[r2SCAN+rVV10] Si(110), with one H on each top Si atom, reaction Si-H* + SiH3Cl → Si-SiH2Cl* + H2, 1.25 nm² cell: H-H separation at the saddle point (bond formed in the reaction) = 1.04 Å, Si-Si separation at the saddle point (bond formed in the reaction) = 2.55 Å, Si-H interatomic distance at the TS geometry (shorter of two bonds broken in the reaction) = 1.65 Å, longer of the two scissile Si–H bond lengths in the TS geometry = 1.88 Å, TS imaginary frequency (lower bound) = 981 cm^-1